First-principles data

At the DFT-PBEsol level, Nb at the [11̄00](112̄2) STGB in hcp Ru (tilt axis [11̄00], boundary plane (112̄2)) (one impurity atom per 0.95 nm²) (remark: the same calculation in r2SCAN missed its lab check) shows a ΔE_seg for the most stable segregation site, bulk Ru substitutional reference (negative = attractive) of -0.37 eV.

According to DFT-r2SCAN, Pd at the Ru(0001)/O-terminated α-quartz SiO₂(0001) coincidence interface (substitution at the most compressed Ru site, coverage one solute per 0.82 nm², 13 and 4 surface cells matched, relative rotation 13.9°, SiO₂ strained -0.9% and -0.9%) (remark: not checked against measurements; an idealized interface, with no sites tried inside the SiO2) has a dopant or impurity segregation energy, bulk Ru substitutional site as zero (negative if trapped) of -0.15 eV.